crystal; space group; theory; result
InAl4BN6; P3m1, No. 156; HSE06@PBE; theoretical band gap Eg 2.6 eV
TaNb3Sb4; Pmm2, No. 25; DFT-PBE; volume 21 Å^3/atom